First-principles data

1. ScGe2 (Cmcm), dilute Mg solute: r2SCAN meta-GGA heat of solution of magnesium on the scandium sublattice 0.56 eV, Sc-site substitutional solution enthalpy of Mg at solute saturation 1.09 eV, volume change per Mg atom substituting for Sc 2.6 Å3, Mg–vacancy binding energy for Mg on the Sc site 0.33 eV
2. copper molybdenum oxide Cu$_{3}$Mo$_{2}$O$_{10}$ (P2$_{1}$/c): r2SCAN meta-GGA modulus of rigidity (G) 26 GPa, modulus of elasticity 63 GPa
3. lithium barium copper oxide LiBa$_{16}$Cu$_{15}$O$_{24}$ (Cm), no spin: r²SCANh calculated bandgap energy 3.11 eV
4. intermetallic Sc$_{6}$CoRu$_{5}$(112) (Immm): r2SCAN meta-GGA surface energy per unit area 1.97 J/m^2